{"formula": "Cd4ZrSc3Bi4", "sg": "I-42m", "xc": "vdW-DF-cx", "remark": "doubtful: it includes the strain energy of another functional's geometry", "alloy formation enthalpy from the P4/nmm parent compounds CdScBi and CdZrBi [meV per atom]": 15.83}